Computed values

According to r²SCAN ΔSCF on r²SCAN+rVV10 geometries, a Zn atom (bonded to 3 O of the surface) of the adsorbed product of the step ZnEt* → Zn* + Et* (earlier: ZnEt2 dissociates at its bond to Et) on bare (-111) surface of monoclinic ZrO2 (coverage 0.75 per nm²) (remark: not checked against measurements; the product may have lower forms) has an initial-state part of the Zn 2p3/2 shift (relative to Zn bonded to 2 C in gaseous ZnEt2) of 0.61 eV.